First-principles data

monoclinic Ba2 Ga1 Ge1 P1 (P2_1/m)
functional: r2SCAN
formation energy from the elements: -0.87 eV atom⁻¹

tetragonal Ru3Sn intermetallic (P4/mmm)
functional: r2SCAN
formation energy from the elements: 0.23 eV atom⁻¹

tetragonal CeZn2Al2 intermetallic (I4/mmm)
functional: r2SCAN
remark: the magnetic order is undecided
magnetic moment: 0.00 Bohr magnetons per atom

orthorhombic Cu2 Ge1 K2 Se4 (Ibam)
functional: r2SCAN+rVV10
cell volume per atom: 23.9 Å³/atom

CaB6 (Pm-3m), (111) surface
functional: PBEsol
surface energy: 2.13 J m⁻²

rhombohedral sodium strontium ruthenium oxide (NaSr3RuO6) (R-3c)
functional: r2SCAN
formation energy from the elements: -2.43 eV atom⁻¹

triclinic neodymium manganese chromium oxide (Nd8MnCr7O24) (P-1)
functional: r2SCAN+U
cell volume per atom: 11.6 Å³/atom

Ti6CN (P-31c), dilute As solute
functional: r2SCAN
enthalpy of dissolution per As atom: -0.90 eV
solution energy of As at the solubility limit: 2.06 eV
As solute misfit volume ΔV: 13.7 Å³

orthorhombic calcium indium nitride (Ca2InN) (Cmcm), (001) facet
functional: r2SCAN
remark: on (001), next to Ca, In and N, at a higher saddle than the lowest, with the bond at 1.79 Å
ETS for N2 dissociation in r2SCAN: 1.957 eV

InBi (F-43m)
functional: r2SCAN+rVV10
magnetic moment: 0.00 Bohr magnetons per atom

fluorite-type CuAl2
functional: r2SCAN, from the Fermi surface
mean plasma energy ħω_p: 8.20 eV

hexagonal scandium silicide (Sc3Si5) (P-62m), face: (1 0 0)
functional: r2SCAN+rVV10
E_surf of the energetically most favourable (100) termination: 1.01 J m⁻²
work function of the most stable (100) termination: 4.56 eV

rhombohedral Al1 As1 Ga1 P1 (R3m), O interstitial
functional: r2SCAN, against HSE06's band edges
acceptor transition level relative to the valence band maximum: 1.34 eV
deepest defect level measured from the nearest band edge: 0.75 eV

Al2SeO6 (P42/mnm)
functional: r2SCAN
ρ: 4.76 g/cm3
decomposition energy ΔEd (compound minus competing phases): 34 meV per atom
cohesive energy (E_coh): 5.06 eV atom⁻¹

orthorhombic holmium gallium sulfide (Ho3GaS6) (Cmc2_1)
functional: r2SCAN+rVV10
cell volume per atom: 22.2 Å³/atom

tetragonal calcium lanthanum silver fluoride (Ca2LaAgF8) (I4/mmm), Sr incorporated on the La sublattice
functional: the study of a defect (r2SCAN, along one configuration coordinate)
defect luminescence FWHM at 300 K: 0.77 eV
total Huang-Rhys (HR) factor of the defect centre: 37.2

Ba3CdO (I4/mcm), (101) surface
functional: r2SCAN+rVV10
surface energy: 0.58 J m⁻²

triclinic calcium zinc molybdenum oxide (Ca7ZnMo8O32) (P1)
functional: r2SCAN
magnetic moment: 0.00 Bohr magnetons per atom

orthorhombic scandium tantalum nitride (Sc2TaN3) (Pnma)
functional: r2SCAN+rVV10
ρ: 7.99 g/cm3
decomposition energy ΔEd (compound minus competing phases): 86 meV per atom
cohesive energy (E_coh): 7.16 eV atom⁻¹
DOS(EF): 0.25 per eV per atom

monoclinic As1 C3 F8 N3 (C2/c), (20-1) facet
functional: r2SCAN+rVV10
surface energy: 0.15 J m⁻²

rhombohedral cadmium zinc telluride (Cd4ZnTe5) (R3m)
functional: DD-r2SCANH with spin-orbit coupling
DD-r²SCANH direct–fundamental gap difference Eg,dir − Eg: 0.00 eV

cubic As1 F64 Si15 (P-43m), (100) facet
functional: r2SCAN+rVV10
surface energy: 0.08 J m⁻²

hexagonal Li2Sc3Pt3 intermetallic (P6_3/mcm)
functional: r2SCAN
cell volume per atom: 17.8 Å³/atom

orthorhombic magnesium zinc nitride (Mg5ZnN4) (Pmmn)
functional: r2SCAN
compression modulus: 123 GPa

tetragonal Ag2 Ba1 Ge1 Te4 (I-42m), (211) facet
functional: r2SCAN
surface energy: 0.30 J m⁻²

triclinic As2 Cd1 Ge1 Na1 (P-1)
functional: r2SCAN
compression modulus: 25 GPa

rhombohedral Al4 As4 Cd1 S1 (R3m), S vacancy
functional: r2SCAN+rVV10, against HSE06's band edges
donor level below the CBM: 2.12 eV
acceptor transition level relative to the valence band maximum: 1.83 eV
deepest defect level measured from the nearest band edge: 0.41 eV

monoclinic As1 Be2 Ge2 P3 (C2), Cd interstitial
functional: the study of a defect in DD-RSH-CAM (with r2SCAN's lattice and size correction)
depth of the defect donor level below the conduction band edge (DD-RSH-CAM functional): 0.97 eV
distance of the deepest charge transition level from the closer band edge, calculated with DD-RSH-CAM: 0.58 eV

triclinic C16 O48 Re1 Ti7 (P-1)
functional: r2SCAN
shear modulus μ: 27 GPa
elastic modulus (E): 67 GPa

ZrSiO4 (I41/amd)
functional: r2SCAN
ε_STH − ε_VBM: 1.26 eV
hole self-trapping energy: 0.32 eV

orthorhombic niobium gallium germanide (Nb12Ga3Ge) (Pmmm)
functional: r2SCAN
specific surface energy of the easiest face in its most favourable termination: 1.93 J m⁻²
work function ϕ of the energetically favoured termination of the easiest-to-form crystal face: 4.05 eV

tetragonal hafnium phosphide (Hf3P) (P4_2/n), (211) facet
functional: r2SCAN
electron work function: 3.93 eV